DFT results

Q: What does r²SCAN give for Cu2SeBr (R3m)?
A: The electronic density of states near the Fermi level (within about 0.4 eV) is 0.536 states/eV per atom.

Task: estimate the rev-vdW-DF2 result for Mo2STe3 (No. 26).
Answer: lattice parameter a 3.439 Å, unit-cell parameter b 5.940 Å, c-axis lattice parameter 13.94 Å, mass per unit volume 7.076 g/cc, average nearest-neighbour interatomic distance 2.571 Å and mean interlayer spacing ⟨d⟩ 6.971 Å

Q: What does LDA give for a thin (10-10)-oriented layer of CsY (around 8 Å in thickness)?
A: The work function is 2.46 eV.

Task: estimate the PBEsol result for Cr substituting for Mn in H4MnO2Cl2 (C2/m) (1 in 4) (remark: not the ground state).
Answer: calculated maximum gap around the Fermi energy 0.812 eV and calculated energy gap between occupied and unoccupied states 0.812 eV

Q: What does PBEsol give for the Va_Al^{×} defect (site 8 of 8) in Al4P3As (No. 6) (periodic cell with 32 atoms) (remark: doubtful)?
A: The net spin magnetic moment per cell is 0.254 Bohr magnetons and the maximum site-projected spin moment is 0.031 Bohr magnetons.

Task: estimate the PET-OMat-S (machine-learned potential) result for the Zr_Sb^{×} defect in Zr2Co2PSb (No. 160) (24-atom supercell, referenced to the pure elements).
Answer: E_f 3.38 eV

Task: estimate the HSE03 result for a 2D form of MgZnBrCl3.
Answer: VBM depth below vacuum 8.17 eV

Task: estimate the SCAN result for a 2D form of WSSe (No. 160) (3 layers thick) (remark: doubtful).
Answer: EA 5.25 eV